compound & symmetry & theory & computed band gap E_g [eV] & measured \\
\hline
ordered Si0.5Ge0.5 & I212121 & optB88-vdW & 0.49 & Si0.5Ge0.5 (alloy, amorphous): optical gap = 1.45 eV (film, hydrogenated a-Si,Ge:H, about 50 at.% Ge, glow discharge, Tauc plot) \\